1. vapor-phase conversion of RhCl(PF3) into RhH(OH)Cl(PF3) via H2O oxidative addition: ωB97X-D3(BJ) activation entropy ΔS‡ at 298 K and 1 bar for the singlet pathway from isolated reactants -154.8 J/(mol K), zero-point energy correction to the activation enthalpy from separated reactants (singlet pathway) -0.6 kJ mol⁻¹
2. gas-phase reaction HfCl4 + Si(OCH3)(OSiH3)3 → Hf(CH3O)Cl3 + SiCl(OSiH3)3, second reactant: a molecular model of a methoxy group; surface modeled: silica: ωB97X-D3(BJ) (remark: another of the model's groups binds in the highest saddle, which may lie too low) activation entropy ΔS‡ at 298 K and 1 bar for the singlet pathway from isolated reactants -243.5 J/(mol K), zero-point energy correction to the activation enthalpy from separated reactants (singlet pathway) 8.1 kJ mol⁻¹